Computed values

Crystal; Space group; System; Method; Remark; Result
Sr2ScFe3O9; P-3m1; -; r²SCAN; -; "density of states within about 0.4 eV of the Fermi energy 0.240 states/eV per atom; degree of spin polarisation around E_F -21.27 %; maximum spin magnetic moment on a single atom 3.463 Bohr magnetons"
tetragonal Cr3 Sc1 Ti2; P4/mmm, no. 123; +2.4% biaxial strain in the (001) plane; r²SCAN; doubtful; "density of states within about 0.4 eV of the Fermi energy 0.755 states/eV per atom; degree of spin polarisation around E_F -45.54 %; maximum spin magnetic moment on a single atom 3.486 Bohr magnetons"
tetragonal Al1 As4 In5 P2; P4mm, no. 99; -1% uniaxial strain along [110]; r²SCAN; -; density of states within about 0.4 eV of the Fermi energy 0.410 states/eV per atom
orthorhombic La2 P1 Pt8; Amm2, no. 38; +1.6% uniaxial strain along [100]; rMS-RPBEl; -; density of states within about 0.4 eV of the Fermi energy 0.458 states/eV per atom